DFT results

Within DFT (r2SCAN), Co3AlSi5 (Imm2, #44) is found to have a total magnetic moment per atom of 0.00 μB per atom. Within r2SCAN+rVV10, wurtz-stannite Ag2CdSiS4 is found to have a total magnetic moment per atom of 0.00 μB per atom. BaFe(PO4)F2 (P21/c, #14) was studied in r2SCAN+U, where its total magnetic moment per atom equals 0.00 μB per atom. Within DFT (r2SCAN), Fe4Co5 (I4/mmm, #139) is found to have a total magnetic moment per atom of 2.30 μB per atom. Within r2SCAN+U+rVV10, Ge2Te3 (P-31m, #162) is found to have a total magnetic moment per atom of 0.00 μB per atom. Within r2SCAN+U, clinopyroxene CaFeGe2O6 is found to have a total magnetic moment per atom of 0.00 μB per atom. Within DFT (r2SCAN), Mg3Rh4Sb (R-3m, #166) is found to have a total magnetic moment per atom of 0.00 μB per atom. Within DFT (r2SCAN), ErCu2In (Fm-3m, #225) (remark: 4f moments left out) is found to have a total magnetic moment per atom of 0.00 μB per atom. Within r2SCAN+rVV10, CaBi3O6 (R-3) is found to have a total magnetic moment per atom of 0.00 μB per atom. Rb4MgCl6 (R-3c) was studied in r2SCAN+rVV10, where its total magnetic moment per atom equals 0.00 μB per atom. Within DFT (r2SCAN), LiCu2Se2 (P-4m2, #115) is found to have a total magnetic moment per atom of 0.00 μB per atom. Within r2SCAN+U+rVV10, MgV2O5 (Cmcm, #63) is found to have a total magnetic moment per atom of 0.00 μB per atom. Within DFT (r2SCAN), Tl2Cu2HfS4 (C2/m, #12) is found to have a total magnetic moment per atom of 0.00 μB per atom. LiSrN (P42/mmc, #131) was studied in rev-vdW-DF2, where its total magnetic moment per atom equals 0.00 μB per atom. Within DFT (r2SCAN), Ti5GeSi2 (Cmcm, #63) is found to have a total magnetic moment per atom of 0.00 μB per atom. SrIr2P2 (P3221, #154) was studied in DFT (r2SCAN), where its total magnetic moment per atom equals 0.00 μB per atom. B2AsP (I-42d, #122) was studied in HSE06+D3, where its total magnetic moment per atom equals 0.00 μB per atom. Within DFT (r2SCAN), TiNi3Al2 (P-3m1, #164) is found to have a total magnetic moment per atom of 0.00 μB per atom. C49 HfSi2 (Cmcm, #63) was studied in r2SCAN+rVV10, where its total magnetic moment per atom equals 0.00 μB per atom. PbHoCuSe3 (Pnma, #62) was studied in r2SCAN+rVV10 (remark: 4f moments left out), where its total magnetic moment per atom equals 0.00 μB per atom. Within DFT (r2SCAN), Sc7Au2Se2 (Imm2, #44) (remark: the magnetic order is undecided) is found to have a total magnetic moment per atom of 0.19 μB per atom. Within r2SCAN+rVV10, TiSe5 (Cmcm, #63) is found to have a total magnetic moment per atom of 0.00 μB per atom. LaRhAuGe2 (P4/nmm, #129) was studied in DFT (r2SCAN), where its total magnetic moment per atom equals 0.00 μB per atom. Within DFT (PBEsol), Y3AuAl3 (C2/m, #12) is found to have a total magnetic moment per atom of 0.00 μB per atom. Within DFT (r2SCAN), murdochite-type Ni6MnO8 (remark: the magnetic order is undecided) is found to have a total magnetic moment per atom of 0.20 μB per atom. Within DFT (r2SCAN), Pt2Te2Se (R-3m) is found to have a total magnetic moment per atom of 0.00 μB per atom. Within DFT (r2SCAN), Mg2RuH6 (Fm-3m, #225) is found to have a total magnetic moment per atom of 0.00 μB per atom. Ca2B2O5 (P21/c) was studied in DFT (r2SCAN), where its total magnetic moment per atom equals 0.00 μB per atom. TlPm3Te2 (C2/c, #15) was studied in r2SCAN+rVV10 (remark: 4f moments left out), where its total magnetic moment per atom equals 0.00 μB per atom. Ca5Al2 (P21/m) was studied in DFT (r2SCAN), where its total magnetic moment per atom equals 0.00 μB per atom. ZrTiF6 (Fm-3m, #225) was studied in r2SCAN+U, where its total magnetic moment per atom equals 0.00 μB per atom. Within r2SCAN+rVV10, LaRhTeO6 (P-31c, #163) is found to have a total magnetic moment per atom of 0.00 μB per atom.